Computed values

When CsK₂Br₃ (Immm) is calculated with DFT-PBEsol, the bulk modulus is 14 GPa.
We ran DFT-r2SCAN on Ba₈RhPtAg₂ (P2/m) and found that its lattice constant a is 7.661 Å, its lattice constant b is 9.428 Å and its lattice constant c is 7.783 Å.
We ran GAM on Sr substituting for Lu in M'-LuTaO4 (P2/c) (1 in 4) and found that its net spin moment of the cell is 0.998 μB and its largest spin moment on one atom is 0.088 μB.
When the (11-20) surface of MgCdTe2 (R3m) (9.2 Å film) is calculated with mBEEF, the ionization energy is 6.0 eV.
We ran PBEsol+U on Re substituting for V in Zn3V2O8 (Cmce) (1 in 4) and found that its net spin moment of the cell is 2 μB and its largest spin moment on one atom is 1.181 μB.
When the point defect Mg(Au) in AcAuAsH (P3m1) (substituted fraction x = 1/8) is calculated with DFT-r2SCAN, the substitution energy is -0.2 eV.
When a (110) slab of BeCdO₂ (I-42d) (9.8 Å slab) is calculated with DFT-HSE06, the electron affinity is 3.6 eV.
We ran DFT-HSE06 on Cr₃MnO₈ (Cm) and found that its net magnetic moment is 0.8 μB/atom.
We ran DFT (LDA) on the point defect Sb(Sn) in CuSnBi (F-43m) (substituted fraction x = 1/8) (remark: doubtful: it includes the strain energy of another functional's geometry) and found that its substitution energy is 0.2 eV.
When Pd₃Se₄ (C2/m) is calculated with SevenNet-0 (machine-learned potential), the highest zone-centre vibration of the computed cell is 166.2 cm⁻¹.
When a (100) slab of Zr₂PtSi₂ (P4/mbm) (6.3 Å slab) is calculated with HISS+SOC, the ionization energy is 3.9 eV.
We ran DFT-r2SCAN on the point defect Al(B) (site 6 of 6) in B₆As₅Sb (Pm) (substituted fraction x = 1/24) and found that its lattice constant a is 6.013 Å, its lattice constant b is 3.467 Å, its lattice constant c is 8.494 Å, its mean distance from the doped site to its 4 nearest neighbours is 2.330 Å and its change in volume per atom is 2.485 %.
When a (100) slab of MgSn₂Sb₂ (Cmc2₁) (7.1 Å slab) is calculated with DFT-PBEsol, the surface energy is 0.5 J/m2.
When SnGe₂Si₂C (Cm) is calculated with DFT-r2SCAN, the formation energy is 0.4 eV/atom.
When Si8P7N (Cm) is calculated with DFT-PBEsol (remark: doubtful: the cell and its end members may not have kept one structure), the energy of mixing from SiN and SiP in the Pnnm structure is 65.30 meV/atom.
We ran PBEsol+D3 on the (010) surface of Cd2HgSeTe2 (Cmc21) (3.9 Å film) and found that its calculated smallest direct gap is 1.692 eV.
When the point defect Si(Ge) in D03 Fe₃Ge (substituted fraction x = 1/8) is calculated with DFT (LDA), the density of states within about 0.4 eV of the Fermi level is 0.972 states/eV per atom, the spin polarisation near the Fermi level is -4.50 % and the largest spin moment on one atom is 2.496 μB.
When the (001) surface of Y2Pt (Pnma) (17.4 Å film) is calculated with r2SCAN+D3(BJ)-ATM, the calculated band gap is 0.0 eV.
We ran rMS-RPBEl on the (110) surface of Ta2Ru3 (I4/mmm) (4.5 Å film) (remark: doubtful) and found that its density of states within about 0.2 eV of the Fermi level is 0.829 states/eV per atom.
We ran DFT-HSE06 on a (11-20) slab of BaTlAs (P3m1) (4.6 Å slab) and found that its calculated band gap is 0.0 eV.
When a (101) slab of LaTa₂Fe₃ (P4/mmm) (11.6 Å slab) is calculated with BEEF-vdW, the density of states within about 0.2 eV of the Fermi level is 1.024 states/eV per atom.
When the point defect Sb(Si) in orthorhombic Ba₂SiO₄ (substituted fraction x = 1/4) is calculated with AM05 (remark: doubtful: it includes the strain energy of another functional's geometry), the substitution energy is 7.2 eV.
We ran rVV10 on the point defect Se(S) (site 3 of 3) in Zr₂SnS₆ (P-3m1) (substituted fraction x = 1/24) and found that its calculated widest gap near the Fermi level is 0.750 eV and its calculated gap between filled and empty levels is 0.750 eV.
When the point defect Va(Si) (q = 0) in Sc₄SiAsS₂ (P2/m) (32 atoms per supercell) is calculated with DFT-PBEsol, the density of states within about 0.4 eV of the Fermi level is 0.347 states/eV per atom.
We ran DFT-r2SCAN on a (110) slab of V₂Al₃ (P4₁32) (9.4 Å slab) and found that its work function is 4.3 eV.
We ran DFT-HSE06 on the point defect Ca(Y) (q = 0) in CaYAgS₃ (P2₁/m) (24 atoms per supercell) and found that its calculated widest gap near the Fermi level is 1.773 eV and its calculated gap between filled and empty levels is 0.000 eV.
When Ca₂Pt₃AlGe₄ (P-4m2) is calculated with DFT-r2SCAN, the lattice constant a is 4.154 Å and the lattice constant c is 10.87 Å.
We ran DFT-PBEsol on Cr substituting for Bi in MgBi2O6 (P42/mnm) (1 in 8) and found that its net spin moment of the cell is 0.926 μB and its largest spin moment on one atom is 0.606 μB.
When the point defect W(Hf) in full-Heusler HfNi₂Sn (substituted fraction x = 1/8) is calculated with DFT (LDA), the density of states within about 0.4 eV of the Fermi level is 0.490 states/eV per atom.
When the (0001) surface of Rh3Ga2Al2 (R-3m) (6.7 Å film) is calculated with DFT-HSE06, the work function is 4.5 eV.
When CsFeS2O8 (P-3) is calculated with DFT (LDA) (remark: not the ground state), the largest spin moment on one atom is 4.147 μB.
When a (010) slab of V₉W (P2₁/m) (4.2 Å slab) is calculated with SOGGA, the density of states within about 0.2 eV of the Fermi level is 1.688 states/eV per atom.